DFT results

PET-OMat-S (machine-learned potential) gives Zr₃C₂N (P3̄1m) (remark: without LO-TO splitting) a top zone-centre optical mode of 663 cm-1.